compound; space group; method; bulk elastic modulus [GPa]
LiLuZn2Te4; R3m; r2SCAN+rVV10; 41
HgGe₃Si₄As₂; C2; r2SCAN+rVV10; 77
Pb4Al6O12Te; I-43m; r2SCAN; 93
RbCeCuSe₃; Cmcm; r2SCAN+rVV10; 32